Calculations on trigonal HgZnTe2 (space group P3m1, no. 156) (uniaxial [0001] strain of +1.5%, laterally clamped) with DFT-PBEsol yield an energy relative to the unstrained cell of 1.704 meV/atom and a uniaxial stress, positive in tension of 1.250 GPa.
Calculations on tetragonal titanium orthosilicate (space group I-4, no. 82) ((110) biaxial strain, ε = -0.5%) with DFT-PBE yield an energy relative to the unstrained cell of 0.332 meV/atom and a mean in-plane stress, positive in tension of -0.423 GPa.
With DFT-PBE, we obtain for a sheet of Hf2TiS3Se3 (+3% equibiaxial in-plane strain) an energy relative to the unstrained cell of 17.35 meV/atom and a mean in-plane stress, positive in tension of 2.352 N/m.
Calculations on cristobalite-type germania (space group P4_12_12, no. 92) ((001)-plane biaxial strain: -2.4%, cell clamped out of plane) with DFT (LDA) yield an energy relative to the unstrained cell of 2.053 meV/atom and a mean in-plane stress, positive in tension of -1.060 GPa.
Calculations on monoclinic scandium(III) telluride (space group C2/c, no. 15) ((001)-plane biaxial strain: +3%, cell clamped out of plane) with DFT-PBEsol yield an energy relative to the unstrained cell of 14.36 meV/atom and a mean in-plane stress, positive in tension of 3.078 GPa.
Calculations on tetragonal HfTa2NbC4 (space group I4/mmm, no. 139) ((110) biaxial strain, ε = +2.25%) with PET-MAD-S 1.6 (machine-learned potential) yield an energy relative to the unstrained cell of 17.53 meV/atom and a mean in-plane stress, positive in tension of 10.67 GPa.
Calculations on monoclinic In2GaAl3P6 (space group Cm, no. 8) (uniaxial [010] strain of +2%, laterally clamped) with GFN1-xTB (tight binding) yield an energy relative to the unstrained cell of 3.273 meV/atom and a uniaxial stress, positive in tension of 2.229 GPa.
Calculations on Pb4SnSe5 (space group I4/mmm) (+3% biaxial strain in the (001) plane, other dimensions held) with DFT-PBEsol yield an energy relative to the unstrained cell of 20.50 meV/atom and a mean in-plane stress, positive in tension of 3.624 GPa.
With DFT-PBE, we obtain for hexagonal TaPbSe2 (space group P-6m2, no. 187) (-3% uniaxial deformation along [11-20]) (remark: doubtful) an energy relative to the unstrained cell of 8.216 meV/atom.
Calculations on trigonal MgCdZnO3 (space group P3m1, no. 156) ((0001) biaxial strain, ε = +0.5%) with MACE-MPA-0 (machine-learned potential) yield an energy relative to the unstrained cell of 0.300 meV/atom and a mean in-plane stress, positive in tension of 0.694 GPa.
With Stillinger-Weber (force field), we obtain for a sheet of WMo2S4TeSe (+3% biaxial strain in its plane) an energy relative to the unstrained cell of 19.62 meV/atom and a mean in-plane stress, positive in tension of 3.231 N/m.
Calculations on Fe2PtPd3Ni2 (space group Amm2) (+3.6% uniaxial strain along [010]) with EAM (force field) yield an energy relative to the unstrained cell of 4.809 meV/atom and a uniaxial stress, positive in tension of 3.424 GPa.